Calculated properties

DFT-PBE gives bismuth incorporated on the arsenic sublattice (Bi_{As}) in thortveitite-type magnesium pyroarsenate (C2/m) (substitution level 1/6) a substitution energy of 2.9 eV.
DFT-PBE predicts that B substituting for S in Pt3Bi2S2 (I213) (1 in 8) has a substitution energy of 1.9 eV.
DFT (LDA) gives lead incorporated on the bismuth sublattice (Pb_{Bi}) in Cs-Bi compound CsBi2 (Fd-3m) (substitution level 1/16) (remark: doubtful: it includes the strain energy of another functional's geometry) a substitution energy of 0.1 eV.
r²SCAN+rVV10 predicts that molybdenum incorporated on the tungsten sublattice (Mo_{W}) in 3R-tungsten disulfide (R3m) (substitution level 1/16) has a substitution energy of -0.2 eV.
MACE-MPA-0 (machine-learned potential) predicts that gallium incorporated on the aluminum sublattice (Ga_{Al}) in Sc2InAl2N5 (scandium indium aluminum nitride) (R-3m) (substitution level 1/8) has a substitution energy of 2.2 eV.
DFT-r2SCAN predicts that zinc at a substitutional site (Zn_{As}) in arsenic (Cmce) (substitution level 1/24) (remark: doubtful: it includes the strain energy of another functional's geometry) has a substitution energy of 0.7 eV.
DFT-PBEsol gives germanium incorporated on the aluminum sublattice (Ge_{Al}) in B2 nickel monoaluminide (substitution level 1/16) a substitution energy of 0.9 eV.
PET-MAD-S 1.6 (machine-learned potential) gives selenium incorporated on the sulfur sublattice (Se_{S}) in vysotskite (palladium sulfide) (substitution level 1/16) a substitution energy of 0.3 eV.